When S on O's site next to a vacancy of Zn in wurtzite ZnO (space group P63mc) (charge -1, spin 1/2, about Cs symmetry, nucleus: Zn with 3 O at 1.95 to 1.96 Å and 1 S at 2.30 Å, 2.3 Å from the atom with the most spin, mean of 2 alike) is calculated with DD-PBE0 on HSE06 geometries (remark: this charge is never the stable one), the ⁶⁷Zn electric quadrupole coupling e²qQ/h is 13.2 MHz and the ∫(ρ↑ − ρ↓) dV over the atom's Voronoi cell is 0.023 electrons.